Computed values

β-silicon nitride, V(Si)-Ge(Si), defect charge -1, electron spin 1/2, point symmetry ~C1 by PBEsol on HSE06 geometries → summed spin population Σρ(Ge) 0.00 electrons, summed spin population Σρ(N) 0.97 electrons, summed spin population Σρ(Si) 0.03 electrons